At the transition-state theory on r2SCAN+rVV10 level, the reaction Ca-O + H2 → Ca-H + H-O of one molecule with one Ca-O bond in CaMgSi2O6 in the amorphous state (at one 2.45 Å bond picked for a low product, with the attacked Ca bonded to 5 O, and the leaving O to 1 Si, 1 Mg and 1 Ca at angles of 98° and 137° to the bond) (remark: not checked against measurements; a learned potential made the glass; other bonds change too; may be several orders of magnitude too high; the search is unsure in glasses with a metal; no tunnelling or back reaction) shows a log10 of the number of reactions per bond per second at 25 °C when equilibrated with the gas at 1 bar of -14.8. At the transition-state theory on r2SCAN+rVV10 level, the reaction Si-C + HCl → Si-Cl + H-C of one molecule with one Si-C bond in amorphous Si40O40N18C10H14 cell representing SiOCN with 11 at.% H (one site picked for a low-lying TS, d(Si–C) = 1.98 Å, attacked Si bound to 3 O + 1 C, leaving C to 2 H + 2 Si, ∠Si–C–X = 101°, 102°, 140°) (remark: not checked against measurements; the glass is a bond-switching model; may be several orders of magnitude too high; includes a lasting rearrangement of the glass; a higher saddle may lie on the way; no tunnelling or back reaction) shows a log10 of the number of reactions per bond per second at 25 °C when equilibrated with the gas at 1 bar of -8.0. At the transition-state theory on r2SCAN+rVV10 level, the reaction Ga-O + CH3OH → Ga-OCH3 + H-O of one molecule with one Ga-O bond in amorphous InGaZnO4 (at one 1.91 Å bond picked for a low transition state, with the attacked Ga bonded to 5 O, and the leaving O to 2 Ga and 1 In at angles of 104° and 105° to the bond) (remark: not checked against measurements; a learned potential made the glass; other bonds change too; may be several orders of magnitude too high; the search is unsure in glasses with a metal; rough, as the saddle's unstable mode wasn't resolved; no tunnelling or back reaction) shows a log10 of the number of reactions per bond per second at 25 °C when equilibrated with the gas at 1 bar of -7.2. According to transition-state theory on r2SCAN+rVV10, the reaction Si-O + NH3 → Si-NH2 + H-O of one molecule with one Si-O bond in low-density amorphous SiO2 (scission of a representative 1.61 Å bond, with 4 O around the attacked silicon and 2 Si subtending 146° at the leaving oxygen) (remark: not checked against measurements; the glass is a bond-switching model; rough, as the saddle's unstable mode wasn't resolved; no tunnelling or back reaction) has a log10 of the number of reactions per bond per second at 400 °C when equilibrated with the gas at 1 bar of -8.0 and a log10 of the number of reactions per bond per second at 900 °C when equilibrated with the gas at 1 bar of -2.4. According to transition-state theory on r2SCAN+rVV10, the reaction Zr-O + NH3 → Zr-NH2 + H-O of one molecule with one Zr-O bond in amorphous Zr2Al2O7 (at one 2.17 Å bond picked as typical, with the attacked Zr bonded to 7 O, and the leaving O to 1 Al and 2 Zr at angles of 97° and 107° to the bond) (remark: not checked against measurements; a learned potential made the glass; other bonds change too; may be several orders of magnitude too high; the search is unsure in glasses with a metal; rough, as the saddle's unstable mode wasn't resolved; the attacked bond doesn't fully break; no tunnelling or back reaction) has a log10 of the number of reactions per bond per second at 25 °C when equilibrated with the gas at 1 bar of -56.3. According to transition-state theory on r2SCAN+rVV10, the reaction Ta-O + CH3OH → Ta-OCH3 + H-O of one molecule with one Ta-O bond in amorphous Ta2O5 (at one 2.03 Å bond picked as typical, with the attacked Ta bonded to 6 O, and the leaving O to 3 Ta at angles of 130° and 135° to the bond) (remark: not checked against measurements; a learned potential made the glass; other bonds change too; may be several orders of magnitude too high; the search is unsure in glasses with a metal; the attacked bond doesn't fully break; no tunnelling or back reaction) has a log10 of the number of reactions per bond per second at 25 °C when equilibrated with the gas at 1 bar of -31.5. According to transition-state theory on r2SCAN+rVV10, the reaction Si-O + HBr → Si-Br + H-O of one molecule with one Si-O bond in Hf2Si2O5N2 in the amorphous state (for one 1.61 Å Si–O bond selected for low transition-state energy, attacked Si coordinated by 3 O and 1 N, leaving O by 2 Si, Si–O–Si angle 176°) (remark: not checked against measurements; a learned potential made the glass; other bonds change too; the search is unsure in glasses with a metal; the attacked bond doesn't fully break; no tunnelling or back reaction) has a log10 of the number of reactions per bond per second at 400 °C when equilibrated with the gas at 1 bar of -3.6 and a log10 of the number of reactions per bond per second at 900 °C when equilibrated with the gas at 1 bar of 0.3. According to transition-state theory on r2SCAN+rVV10, the reaction Si-OH + HBr → Si-Br + H2O of one molecule with one Si-OH bond in amorphous SiO2 with one OH group to six Si (modelled as Si36O75H6) (at one 1.61 Å bond picked as typical, with the attacked Si bonded to 4 O, and the leaving O to 1 H and 1 Si at an angle of 121° to the bond) (remark: not checked against measurements; the glass is a bond-switching model; may be several orders of magnitude too high; the highest of 2 saddles; includes a lasting rearrangement of the glass; a higher saddle may lie on the way; no tunnelling or back reaction) has a log10 of the number of reactions per bond per second at 25 °C when equilibrated with the gas at 1 bar of -13.7. According to transition-state theory on r2SCAN+rVV10, the reaction Ge-Ge + H2 → Ge-H + H-Ge of one molecule with one Ge-Ge bond in amorphous GeSe (at one 2.55 Å bond picked as typical, with the attacked Ge bonded to 2 Se and 2 Ge, and the leaving Ge to 3 Se and 1 Ge at angles of 105°, 115° and 132° to the bond) (remark: not checked against measurements; a learned potential made the glass; other bonds change too; includes a lasting rearrangement of the glass; a higher saddle may lie on the way; no tunnelling or back reaction) has a log10 of the number of reactions per bond per second at 400 °C when equilibrated with the gas at 1 bar of -5.5 and a log10 of the number of reactions per bond per second at 900 °C when equilibrated with the gas at 1 bar of -0.4. At the transition-state theory on r2SCAN+rVV10 level, the reaction W-O + H2S → W-SH + H-O of one molecule with one W-O bond in amorphous WO3 (at one 1.94 Å bond picked for a low transition state, with the attacked W bonded to 5 O, and the leaving O to 2 W at an angle of 105° to the bond) (remark: not checked against measurements; a learned potential made the glass; other bonds change too; its cells are open ones, with large voids; the search is unsure in glasses with a metal; the attacked bond doesn't fully break; counted from a lower form of the glass; no tunnelling or back reaction) shows a log10 of the number of reactions per bond per second at 400 °C when equilibrated with the gas at 1 bar of 6.4 and a log10 of the number of reactions per bond per second at 900 °C when equilibrated with the gas at 1 bar of 5.9. According to transition-state theory on r2SCAN+rVV10, the reaction B-O + CH3OH → B-OCH3 + H-O of one molecule with one B-O bond in borophosphosilicate glass with three B and two P to 14 Si (modelled as Si28B6P4O75) (at one 1.36 Å bond picked as typical, with the attacked B bonded to 3 O, and the leaving O to 1 B and 1 Si at an angle of 139° to the bond) (remark: not checked against measurements; the glass is a bond-switching model; other bonds change too; may be several orders of magnitude too high; no tunnelling or back reaction) has a log10 of the number of reactions per bond per second at 25 °C when equilibrated with the gas at 1 bar of -16.5.